First-principles data

r²SCAN+rVV10 predicts that a surface Rh atom (bonded to H and 9 Rh; level with the adsorbate-free surface's top heavy atom; one of 2 alike) beside the adsorbed product of the step Me* → CH2* + H* (earlier: Me is adsorbed alone) on Rh(111) (clean surface) (surface coverage 1.01 nm⁻²) (remark: the product may have lower forms) has a Rh–H bond length of 1.85 Å, a lower end of the Rh–Rh bond-length range of 2.66 Å and an upper end of the Rh–Rh bond-length range of 2.71 Å.